Formula; Symmetry; Case; Functional; Remark; Result
an extra Rh atom in amorphous SrTiO3; -; charge +1, mean over cells; DFT-r2SCAN; "not checked against measurements; a learned potential made the glass"; migration energy barrier to a distance of 10 Å, referenced to the lowest site 2.56 eV
amorphous InGaZnO4 with 6.9 OH/nm²; -; "band of the rock of CH3 bonded to Sn (the higher in wavenumber of 2 such; 3 modes per cell) at the reacting site before the step O-SnMe3* + H2O → O-SnMe2(OH)* + CH4 (earlier: SnMe4 binds at O-H and loses Me as CH4), 1.2 nm² cell"; r2SCAN+rVV10; "such values missed their lab check in r2SCAN+rVV10; one small patch, and a learned potential made the glass"; "minimum harmonic wavenumber among the band's modes 786 cm^-1; harmonic wavenumber of the highest mode in the band 798 cm^-1; band position in the harmonic approximation with the electric vector perpendicular to the surface 789 cm^-1; band position (harmonic, electric vector parallel to the surface) 795 cm^-1"
the gas-phase dissociative ionization e⁻ + CoCp(PF3) → Co(PF3) + Cp⁺ + 2 e⁻; -; -; PBE0-D3(BJ)//ωB97X-D3(BJ); not checked against measurements; thermochemical threshold at 0 K 12.30 eV
α-quartz SiO2; P3221; Sn on Si's site next to interstitial H, net spin 0 μB at charge +1 and 1 μB at charge 0; HISS; such values missed their lab check; "vertical PL energy, conduction band electron captured by the defect at q = +1 1.74 eV; Franck-Condon photoionization energy for electron release from charge 0 6.24 eV; photon energy of vertical emission on hole capture at charge 0, if radiative 2.74 eV; vertical photoionisation energy for hole release from charge state +1 7.23 eV"